First-principles data

* regular Ga-O bond near the interface of amorphous SiO2 on β-Ga2O3(-201), 0.0 Å into the β-Ga2O3 from interface 1, total charge 0, reaction: Ga-O + H2 → Ga-H + H-O: r2SCAN (remark: one path at one site in one model; the bonds that change differ from those named; only H's modes are counted, with one too many at the saddle; not checked against measurements) zero-point energy contribution to the forward reaction barrier for hydrogen (¹H) -0.003 eV, ΔZPE of the forward barrier for D -0.002 eV, ZPE correction to the reverse activation energy (H) -0.082 eV, zero-point energy correction to the reverse barrier for deuterium -0.058 eV, ΔZPE of reaction for H 0.079 eV, zero-point energy correction to the reaction energy, with deuterium 0.056 eV